DFT results

Crystal	Symmetry	System	Theory	Binding energy of a single interstitial H atom [eV]	Lattice volume expansion due to a single hydrogen interstitial [Å³]	Total magnetic moment of the cell with one extra H atom relative to the pristine cell [Bohr magnetons]
rhombohedral Hf₈C₄N	R-3m	H in an interstitial position (Hᵢ)	r2SCAN meta-GGA	0.63	-0.3	0.00